Within r2SCAN, Y2Mg4C3Se [P-3m1] is found to have a volume per atom of 16 Å³ per atom.